Calculated properties

| Compound | Space group | System | Theory | Remark | Relative energy vs. Cm ordering [meV per atom] |
|---|---|---|---|---|---|
| Zn4S2SeTe | P1 | P1 order with 50% unlike pairs | Stillinger-Weber (force field) | - | 5.992 |
| monoclinic Zr8C3N5 | C2/m | C2/m ordering, 54% unlike pairs | RPBE | doubtful: it includes the strain energy of another functional's geometry | -10.13 |
| triclinic ordered PtSe0.5Te1.5 | P-1 | - | DFT-PBEsol | - | 1.151 |
| trigonal ordered W0.375Mo0.625N | P-3m1 | - | TPSS | doubtful: it includes the strain energy of another functional's geometry | 2.891 |
| ScAlN2 | C2/m | - | HSEsol | doubtful: it includes the strain energy of another functional's geometry | -16.37 |
| MgZnO2 | Pmn21 | - | rigid-ion Morse (force field) | - | -0.472 |
| tetragonal ordered Sn0.625Ge0.375O | P4mm | P4mm ordering, 50% unlike pairs | vdW-DF-cx | doubtful: it includes the strain energy of another functional's geometry | -5.158 |
| triclinic CdTaVO6 | P-1 | P-1 ordering, 67% unlike pairs | DFT-PBEsol | - | -9.208 |
| orthorhombic NbWCN | Pmm2 | - | SevenNet-l3i5 (machine-learned potential) | - | 3.530 |
| monoclinic Ga3P2As | Cm | Imm2 ordering | DFT-PBEsol | - | -2.094 |
| monoclinic ordered W0.5Mo0.5N | C2/c | - | DFT-PBEsol | doubtful: it includes the strain energy of another functional's geometry | 6.141 |
| monoclinic HfNbN2 | C2/m | R-3m ordering | PET-OMAD-S (machine-learned potential) | - | 2.582 |
| triclinic Sn2Sb2Te5 | P-1 | P-1 ordering, 39% unlike pairs | DFT-PBE | doubtful: it includes the strain energy of another functional's geometry | 4.451 |
| CrMoN2 | Pmma | - | DFT-r2SCAN | doubtful: it includes the strain energy of another functional's geometry | 29.35 |
| In3AlP3As | Amm2 | - | DFT-PBE | doubtful: it includes the strain energy of another functional's geometry | 0.735 |
| monoclinic YInN2 | C2/m | R-3m ordering | DFT-PBEsol | - | -6.420 |